interstitial H near the a-Al$_2$O$_3$/a-SiO$_2$ interface (2.5 Å inside a-Al$_2$O$_3$ from interface 2, coordinated by 1 O (q = +1) or 2 Al (q = -1)) was studied in HSE06 (remark: one site in one model; shallow levels aren't counted; its depth differs with its charge), where its stable charge state at the VBM of amorphous Al$_2$O$_3$ equals 1 e and its stable charge state at the CBM of amorphous Al$_2$O$_3$ equals -1 e.